Compound, Space group, System, Functional, Remark, Result
monoclinic Sr2GaGeN, No. 11, mobile electrons, HSE06 + SOC, -, Seebeck coefficient at 600 K (doping 1e+18 per cm³) -224 μV/K; Seebeck coefficient at 600 K (doping 1e+19 per cm³) -408 μV/K; Seebeck coefficient at 600 K (doping 1e+20 per cm³) -222 μV/K; Seebeck coefficient at 600 K (doping 1e+21 per cm³) -70 μV/K
monoclinic YScSi2O7, No. 5, T = 600 K, r²SCAN, -, cubic forces at classical thermal displacements percent of harmonic 18; four phonon percent of heat carrying phonons scattering 14; tunnelling percent of conductivity 16
AcOCl, P4/nmm, electrons, r2SCAN + SOC, -, Seebeck coefficient at 600 K (doping 1e+18 per cm³) -504 μV/K; Seebeck coefficient at 600 K (doping 1e+19 per cm³) -308 μV/K; Seebeck coefficient at 600 K (doping 1e+20 per cm³) -131 μV/K
orthorhombic ScNbO4 (scandium niobate), No. 30, mobile holes (h⁺), HSE06 + SOC, "The holes are so heavy that they may hop rather than move in bands, which the calculation assumes", highest power factor over relaxation time (300 K) 17 ×10¹⁰ W/(m K² s); highest power factor over relaxation time (600 K) 29 ×10¹⁰ W/(m K² s); highest power factor over relaxation time (900 K) 34 ×10¹⁰ W/(m K² s)
hexagonal MoSeS (molybdenum sulfide selenide), No. 187, -, r2SCAN+rVV10, -, "rms displacement at 298 K (Mo, c) 0.076 Å; rms displacement at 298 K (Mo, perpendicular to c) 0.060 Å; rms displacement at 298 K (Se, c) 0.080 Å; rms displacement at 298 K (Se, perpendicular to c) 0.071 Å; rms displacement at 298 K (S, c) 0.081 Å; rms displacement at 298 K (S, perpendicular to c) 0.075 Å"
monoclinic Bi6HfO8(PO4)2, No. 5, -, r²SCAN, signs depend on the cell's orientation, ions' part of the Pockels coefficient (r43) 3.53 pm/V; ions' part of the Pockels coefficient (r32) 2.76 pm/V; ions' part of the Pockels coefficient (r61) 1.73 pm/V; ions' part of the Pockels coefficient (r22) 1.20 pm/V; ions' part of the Pockels coefficient (r52) -0.59 pm/V; ions' part of the Pockels coefficient (r41) 0.39 pm/V
orthorhombic GeTe (germanium telluride), No. 62, -, r²SCAN, -, Frohlich coupling (hole) 0.18; Frohlich coupling (electron) 0.19
rhombohedral RbLuS2, No. 166, mobile holes (h⁺), HSE06 + SOC, -, "highest power factor over relaxation time (with a coefficient of at least 100 microvolt per K, 300 K) 6.4 ×10¹⁰ W/(m K² s)"